Simulation summary

Q: What does r²SCAN give for SrCu3O4 (P4/mmm)?
A: The density ρ is 5.35 g/cc, the cohesive energy is 4.42 eV/atom and the D(EF) is 0.16 per eV per atom.

Task: estimate the PBE result for orthorhombic LiAg3O2 (Ibam).
Answer: net spin moment 0.0 μB per atom